Task: estimate the DFT (r2SCAN) result for N on O's site next to a vacancy of O in monoclinic HfO2 (P21/c) (on the O site with 4 Hf neighbours at a mean 2.20 Å and the O site with 3 Hf neighbours at a mean 2.08 Å, net spin 1 μB at charge 0 and 0 μB at charge -1, in a metastable form at charge -1) (remark: the host also self-traps holes; such energies were too low in their lab check).
Answer: vertical emission energy if radiative (hole capture at charge -1) 2.80 eV

Task: estimate the RPBE on r2SCAN geometries result for interstitial Cr in VN (P-6m2) (remark: not checked against measurements).
Answer: solution energy (against bulk Cr) 8.32 eV

Task: estimate the r2SCAN with semicore states result for an In atom (bonded to 4 O at 2.01 to 2.15 Å) in amorphous oxide of In and Ga in the atomic ratio 1:1 (non-defective cell, melt-quench realization 6) (remark: such values missed their lab check, which had only other elements; a learned potential made the glass).
Answer: quadrupole coupling C_Q of ¹¹⁵In 355 MHz

Task: estimate the r2SCAN on HSE06 geometries result for Sr on Hf's site next to a vacancy of O in HfZrO4 (Pc) (polar orthorhombic phase, Hf and Zr in alternate (001) planes, charge +1, spin 1/2, on the O site with 2 Hf and 1 Zr at a mean 2.11 Å, about C1 symmetry, nucleus: O with 2 Hf at 2.11 to 2.18 Å, 1 O at 2.20 Å and 1 Zr at 2.21 Å, 2.2 Å from the atom with the most spin) (remark: this charge is never the stable one; in a test radical the isotropic part was over 25% off the all-electron value).
Answer: isotropic ¹⁷O hyperfine coupling a -83.7 MHz and axial ¹⁷O hyperfine coupling b (A∥ = a + 2b) -74.5 MHz

Task: estimate the r2SCAN+rVV10 result for a single Pb adatom supported on a WSe₂ monolayer sheet.
Answer: distance to the nearest Se atom (at the easiest hop's saddle) 3.20 Å, height above the clean surface's outermost atom (at the easiest hop's saddle) 2.71 Å, Bader charge (at the easiest hop's saddle) 0.20 e and magnitude of its Hirshfeld spin moment (at the easiest hop's saddle) 1.48 μB

Q: What does PBEsol on HSE06 geometries give for a complex of a Li atom occupying an Al lattice site and a Si atom occupying an Al lattice site in wurtzite AlN (charge 0, spin 1/2, about C1 symmetry, nucleus: N with 3 Al at 1.88 to 1.89 Å and 1 Li at 2.36 Å, with the most spin)?
A: The isotropic ¹⁴N hyperfine coupling a is 14.0 MHz, the axial ¹⁴N hyperfine coupling b (A∥ = a + 2b) is 25.3 MHz, the quadrupole coupling eQVzz/h of ¹⁴N is 3.78 MHz and the net spin on the atom (in its Voronoi cell) is 0.545 electrons.

Q: What does PBE0-D3(BJ)//ωB97X-D3(BJ) give for the reactant complex of the gas-phase abstraction Nb(CH3)3Cl2 + OH → Nb(CH2)(CH3)2Cl2 + H2O (doublet) (remark: not checked against measurements)?
A: The enthalpy at 298 K relative to the separated reactants is -58.2 kJ/mol.

Task: estimate the HSE06 + transition-state theory with a kT/h prefactor result for a near-interface Ge dangling-bond defect backed by one Ge and two Si at SiO₂ on relaxed Si₀.₅Ge₀.₅(001) (0.5 Å into the Si0.5Ge0.5 from interface 2, total charge 0, reaction: Ge-H + HF → Ge-F + H2) (remark: one path at one site in one model; not checked against measurements).
Answer: log10 of the zero-point-corrected forward rate per second (at 125 °C) -5.1 and log10 of the zero-point-corrected forward rate per second (at 400 °C) 2.5